{"compound": "NiSi", "space_group": "Pnma", "system": "tin diffusion via vacancies, substitutional on the Si site, paired with a Si vacancy, b < a < c setting", "method": "r2SCAN", "Q_Bader(Sn), lowest-energy state [e]": 0.59, "Sn magnetic moment in the lowest-energy configuration [μ_B]": 0.0, "relaxation volume in the lowest-energy state [Å3]": 3.8, "shortest Sn–Ni interatomic distance in the most stable configuration [Å]": 2.40, "shortest Sn–Si interatomic distance in the most stable configuration [Å]": 2.70}
{"compound": "pair of neutral Mn and Pt atoms in vacuum", "system": "lowest-lying state found, measured from the free-atom dissociation limit", "method": "scalar-relativistic MP2", "remark": "not checked against measurements", "interatomic potential energy U(r) at r = 0.3 Å [eV]": 10702.8, "interatomic potential energy U(r) at r = 0.35 Å [eV]": 7102.0, "interatomic potential energy U(r) at r = 0.9 Å [eV]": 243.5}
{"compound": "hydroxylated (-111) surface of monoclinic ZrO2 with 4.5 bridging OH groups per nm²", "system": "surface Zr atom (bonded to 6 O, and to O of the adsorbate; 1.3 Å below the adsorbate-free surface's top heavy atom) beside the adsorbed product of the step O-HfCl3* + H2O → O-HfCl2(OH)* + HCl (earlier: HfCl4 binds at O-H and loses Cl as HCl), coverage 0.75 × 10¹⁴ cm⁻²", "method": "r²SCAN ΔSCF on r²SCAN+rVV10 geometries", "remark": "its lab check passed, but had no case like this; its calibration, in a metal, may not carry over; the product may have lower forms; less sure for a transition metal in a compound", "BE(Zr 3d5/2) relative to E_vac of the surface prior to adsorption (single-line experimental calibration) [eV]": 186.20}
{"compound": "pair of neutral Tc and Ta atoms in vacuum", "system": "lowest-energy electronic solution found, head-on encounter, energy as E_CM", "method": "scalar-relativistic CCSD(T)", "remark": "not checked against measurements; lacks spin-orbit coupling, which matters here; less sure, as one determinant describes the pair poorly", "turning-point distance for a collision energy of 3 eV [Å]": 1.575, "turning-point distance for a collision energy of 10 eV [Å]": 1.486, "turning-point distance for a collision energy of 30 eV [Å]": 1.345}
{"compound": "perovskite SrTiO3:Ca (4 Ca_Sr per 8 f.u.)", "system": "single SQS, (111) film under 0% biaxial strain, space group P1, pseudocubic axes a ≤ b ≤ c", "method": "PBEsol", "remark": "the same calculation in r2SCAN+rVV10 missed its lab check; the perovskite cell's tilts and polarity may come from its cation order; the cell is polar, so this may be a frozen ferroelectric's response; r2SCAN+rVV10 missed a lab check of how strain shifts anatase's soft mode; omits the quantum motion that keeps real SrTiO3 non-polar", "soft-mode frequency (E ∥ a) [cm-1]": 93, "soft-mode wavenumber along b [cm-1]": 38, "soft phonon frequency for polarization along c [cm-1]": 57, "relative contribution of the soft mode to the lattice dielectric constant along a": 0.12, "b-axis soft-mode contribution normalized to the b-axis ionic dielectric constant": 0.67, "soft-mode dielectric strength normalised to the sum over all polar phonons (E ∥ c)": 0.14}
{"compound": "m-HfO2", "system": "arsenic dopant on an oxygen site (AsO), O site with 3 Hf ligands, mean bond length 2.08 Å, net spin moment 0 μB when the charge is +3 and 1 μB when it is +2, metastable geometry at charge +3", "method": "DD-r²SCAN", "remark": "it has rearranged away from the named sites; one charge is never the lowest (negative U); the host also self-traps holes; such values missed their lab check", "emission FWHM at 0 K for hole capture in charge state +2 [eV]": 0.41}
{"compound": "SiH3Cl* → SiH2Cl* + H* on O-precovered, Si-terminated tetragonal MoSi2(112) (12.1 O/nm²)", "system": "A = 1.24 nm²", "method": "harmonic transition-state theory on r²SCAN+rVV10//rev-vdW-DF2", "remark": "the same calculation in rev-vdW-DF2 missed its lab check on clean surfaces' barriers; the layer has a lower arrangement that the search missed; the surface itself rearranges; may include a further rebuilding of the surface", "decadic logarithm of the reactive sticking coefficient at 300 °C in the absence of blocking by the layer": -11.6}
{"compound": "polar orthorhombic (Pca21) HfO2 with Al on 3.12% of the cation sites and F on 1.56% of the anion sites", "system": "0 GPa, Hf31AlO63F quasirandom supercell, single configuration", "method": "r²SCAN+rVV10", "volume/cation [Å3]": 33.03, "average anion off-centring along the polar direction, relative to the fluorite sites [Å]": 0.271}
{"compound": "densified amorphous SiO2", "system": "one Ar atom, at one cell's bottleneck, in a ring of 7 Si and 7 O atoms, centred 1.83 Å from the nearest atom of the undisturbed glass, closest contact Ar to O 2.43 Å, at the transition state", "method": "r²SCAN+rVV10", "remark": "the glass is a bond-switching model", "q_Bader(Ar) [e]": -0.02, "greatest distance moved by any atom of the glass [Å]": 0.63, "glass deformation energy E_def [eV]": 1.51}
{"compound": "the reaction CHCHC(O)CHCCHC* → CCHC(O)CHCCHC* + H* on Ru(0001)", "method": "rev-vdW-DF2", "TS C···H distance (bond cleavage) [Å]": 1.60, "TS imaginary mode frequency with a frozen slab (absolute value) [cm-1]": 801, "Q_ads^TS (Bader, net) [e]": -1.70, "zero-point vibrational energy correction to the forward reaction barrier [eV]": -0.11}
{"compound": "a-InGaZnO4 (cooling rate 3 K/ps)", "system": "O atom (bonded to 2 In and 2 Ga at 1.86 to 2.40 Å), pristine, quenched model 4", "method": "HSE06 on r²SCAN geometries", "remark": "such values missed their lab check; a learned potential made the glass", "¹⁷O quadrupole coupling C_Q (eQV_zz/h) [MHz]": 4.55}
{"compound": "β-Si3N4(0001) with 6.0 NH2 and 6.0 NH per nm²", "system": "band of the N-H stretch of hydrogen-bonded NH2 bonded to two Si (the lower in wavenumber of 2 such; one mode per cell) at the reacting site before the step N-MoCl4* + NH3 → N-MoCl3(NH2)* + HCl (earlier: MoCl5 binds at N-H and loses Cl as HCl; one surface proton had also moved), 1.5 nm² cell", "method": "PBEsol", "remark": "such values missed their lab check in r2SCAN+rVV10", "harmonic vibrational frequency [cm-1]": 2533}
{"compound": "the second intermediate in the aqueous cleavage of the Si-Sn bond of Si(OH)3-SnH3 (a cluster model of SiGeSn) by F⁻", "system": "3 further explicit waters, etchant at 1 mol/L, associative path; at this point: with the bond broken and a new group on the center", "method": "ωB97M-V/SMD//B3LYP-D4", "IAO charge on the central Si atom [e]": 2.00, "leaving-tin IAO charge [e]": -0.09, "WBI(Si–F, new bond)": 0.61}
{"compound": "Ru at the Cu(111)/bilayer graphene coincidence interface", "system": "area per solute 0.66 nm², commensurate at 12:13 surface cells, twist angle of 16.1°, in-plane strains of -1.5% and -1.5% in the graphene", "method": "RPBE+D4", "remark": "not checked against measurements; an idealized interface, with no sites tried inside the graphene", "segregation energy at the most stable site, relative to a substitutional site in bulk Cu (negative = favorable segregation) [eV]": 0.12}
{"compound": "gaseous La(SiH3)Cl2", "system": "name: dichloro(silyl)lanthanum", "method": "binary-encounter-Bethe (BEB) theory on Hartree-Fock orbitals with an ωB97M-V threshold", "remark": "not checked against measurements; Hartree-Fock's electronic state may differ from DFT's", "⟨σ_ion v⟩ for Maxwellian electrons at kT_e = 2 eV [m³/s]": 7e-16, "⟨σ_ion v⟩ for Maxwellian electrons at kT_e = 3 eV [m³/s]": 4.9e-15, "⟨σ_ion v⟩ for Maxwellian electrons at kT_e = 5 eV [m³/s]": 2.9e-14, "⟨σ_ion v⟩ for Maxwellian electrons at kT_e = 10 eV [m³/s]": 1.3e-13}
{"compound": "bare RuAl(110)", "system": "N atom (in C6H18N3Sn; bonded to 2 C and Sn, and to Al of the surface) of reacted Sn(NMe2)4 (split into C6H18N3Sn (on Al and Ru) and C2H6N (on Al and Ru)), coverage 1.00 per nm²", "method": "PBEsol ΔSCF on r²SCAN+rVV10 geometries", "remark": "not checked against measurements; other products may be lower", "N 1s core-electron binding energy shift (ΔCEBE) relative to N attached to 2 C and one Sn in gaseous TDMASn, corrected by adding the work function of the surface without adsorbates [eV]": -0.60}